When a two-atom system of uncharged Ne and P in free space (lowest electronic state found, the interaction energy over the bare nuclei's repulsion) is calculated with scalar-relativistic r²SCAN (remark: not checked against measurements), the screening function at an interatomic distance of 2.4 Å is 0.000471, the screening function at an interatomic distance of 2.6 Å is 0.000251, the screening function at an interatomic distance of 2.8 Å is 0.000126 and the screening function at an interatomic distance of 3 Å is 5.74e-05.
We ran scalar-relativistic r²SCAN on a two-atom system of uncharged Xe and Ta in free space (lowest electronic state found, the interaction energy over the bare nuclei's repulsion) (remark: not checked against measurements; lacks spin-orbit coupling, which matters here) and found that its screening function at an interatomic distance of 1.2 Å is 0.00295, its screening function at an interatomic distance of 1.3 Å is 0.00220, its screening function at an interatomic distance of 1.4 Å is 0.00163, its screening function at an interatomic distance of 1.5 Å is 0.00120, its screening function at an interatomic distance of 1.6 Å is 0.000879 and its screening function at an interatomic distance of 1.8 Å is 0.000467.